HSE06 gives Ga_Cu^× in CuGa3Pd4Y2 (P-4m2) (vs. pure elements, 40 atoms/cell) (remark: doubtful: it includes the strain energy of another functional's geometry) a ΔEf of -0.7 eV. HSE06 gives V_Al^× (site 1 of 3) in Al3As6Ga4Sb (Cm) (vs. pure elements, 56 atoms/cell) (remark: doubtful: it includes the strain energy of another functional's geometry) a ΔEf of 3.9 eV. r²SCAN gives a neutral Al-on-Ge antisite in Fe2AlGe (P4/mmm) (32-atom cell, from the pure elements) (remark: doubtful: the cells may be in different spin or electronic states, so their differences needn't come from the stated change) a ΔEf of -1.1 eV. r²SCAN gives a neutral H interstitial in LaRhAl5 (P4/mmm) (28-atom cell, from the pure elements) a ΔEf of 0.1 eV. GGA-PBEsol gives a neutral Ge vacancy (5-fold site) in Ba2Ag4SnGe3 (P-4m2) (30-atom cell, from the pure elements) (remark: doubtful) a ΔEf of 1.4 eV. HSE06 predicts that Al_B^× in AlAs4BGa2 (Cm) (vs. pure elements, 48 atoms/cell) (remark: doubtful: it includes the strain energy of another functional's geometry) has a ΔEf of -1.9 eV. LDA gives V_In^× (next to 1 P and 3 Sb) in Al2In2PSb3 (Pm) (vs. pure elements, 32 atoms/cell) (remark: doubtful: it includes the strain energy of another functional's geometry) a ΔEf of 1.9 eV. r²SCAN+D3(BJ) gives V_O^× in O6Sn2Zr (P-31m) (vs. pure elements, 27 atoms/cell) a ΔEf of 4.5 eV. LDA gives Pd_Hf^× in FeHfPd6 (P4/mmm) (vs. pure elements, 32 atoms/cell) a ΔEf of 3.6 eV. N12 gives Au_As^× in As2AuCs3K2 (R-3m) (vs. pure elements, 32 atoms/cell) a ΔEf of 1.7 eV. PET-OMAD-S (machine-learned potential) predicts that Zn_Pt^× in GaPtSc4Zn2 (R-3m) (vs. pure elements, 32 atoms/cell) has a ΔEf of 1.8 eV. r²SCAN gives La_Sn^× in AgLa5Sn2 (I4/mmm) (vs. pure elements, 32 atoms/cell) a ΔEf of 2.6 eV.